Simulation summary

MACE-MPA-0 (machine-learned potential) gives a neutral aluminum vacancy (site 2 of 3) in Al3 Ca1 Ge1 (space group #1) (pure-element reservoirs, 25-atom supercell) (remark: doubtful) an E_f of 0.3 eV.

r2SCAN+SOC gives a neutral C interstitial in Hf5Al2N3 (space group R-3m) (40-atom cell, from the pure elements) (remark: doubtful: it includes the strain energy of another functional's geometry) an E_f of 0.7 eV.

BLYP predicts that a neutral indium vacancy (site 3 of 4) in Al1 In4 N6 Sc1 (space group #5) (pure-element reservoirs, 36-atom supercell) (remark: doubtful: it includes the strain energy of another functional's geometry) has an E_f of 5.1 eV.

SevenNet-0 (machine-learned potential) gives a neutral aluminum vacancy (site 2 of 3) in ordered In0.4Al0.6P (space group #8) (pure-element reservoirs, 30-atom supercell) an E_f of 3.9 eV.

PBEsol gives a neutral iridium vacancy (next to 2 Co, 8 Ir and 2 Ni) in Co1 Ir6 Ni1 (space group #12) (pure-element reservoirs, 32-atom supercell) an E_f of 2.7 eV.

LDA gives a neutral cadmium vacancy (site 4 of 4) in Cd4 Hg3 Se2 Te5 (space group #1) (pure-element reservoirs, 28-atom supercell) (remark: doubtful: it includes the strain energy of another functional's geometry) an E_f of 2.7 eV.

r2SCAN predicts that a neutral titanium-on-calcium antisite in Ca1 O6 Pb1 Ti2 (space group #38) (pure-element reservoirs, 40-atom supercell) (remark: doubtful: it includes the strain energy of another functional's geometry) has an E_f of 2.7 eV.

MACE-MPA-0+D3(BJ) (machine-learned potential) predicts that a neutral cesium interstitial in Cl6 Cs1 Li1 Te1 (space group #149) (pure-element reservoirs, 27-atom supercell) has an E_f of -2.5 eV.

HSE06 predicts that a neutral tellurium vacancy (site 4 of 4) in Mo4 S1 Se3 Te4 (space group #1) (pure-element reservoirs, 24-atom supercell) (remark: doubtful: it includes the strain energy of another functional's geometry) has an E_f of 2.3 eV.

HSE06 predicts that a neutral sulfur vacancy (next to 2 Ca and 4 Pb) in Ca1 Pb4 S5 (space group #87) (pure-element reservoirs, 40-atom supercell) (remark: doubtful: it includes the strain energy of another functional's geometry) has an E_f of 3.0 eV.

HSE06 gives a neutral Y-on-Sc antisite (site 1 of 2) in Y2Sc4AlN7 (space group R-3m) (42-atom cell, from the pure elements) (remark: doubtful: it includes the strain energy of another functional's geometry) an E_f of 0.9 eV.

PBEsol predicts that a neutral phosphorus vacancy (site 6 of 7) in Al1 As1 Ga7 P7 (space group #8) (pure-element reservoirs, 32-atom supercell) has an E_f of 3.2 eV.